HfZrS [C2/m]
functional: DFT (r2SCAN)
average interband contribution to Im(ε) in the 800–2500 nm range: 28

CuAu$_{3}$ZnGa [P2$_{1}$/m]
functional: DFT (r2SCAN)
average interband contribution to Im(ε) in the 800–2500 nm range: 54

TiTa3In2C2 [P3m1]
functional: DFT (r2SCAN)
average interband contribution to Im(ε) in the 800–2500 nm range: 29

Sc6Sn2CN [P4/mmm]
functional: DFT (r2SCAN)
average interband contribution to Im(ε) in the 800–2500 nm range: 14